Calculated properties

formula, symmetry, theory, result
GaCrTeO₆, "P4₂nm, #102", the spin-polarised Bethe-Salpeter equation (on G0W0's levels from HSE06), lowest d–d excitation energy from the Bethe–Salpeter equation 1.97 eV
sulvanite-type Cu₃NbTe₄, -, r2SCAN+rVV10, ΔHf -0.3 eV per atom
MgB₄ (magnesium tetraboride), "Pnma, #62", "HSE06 with spin-orbit coupling where it matters, averaged at 300 K, over all directions", HSE06 mean hole effective mass mh* 0.30 m_0
In₂S₅, "P2₁/c, #14", DFT-r2SCAN, electronic contribution to the dielectric constant from r2SCAN 4.91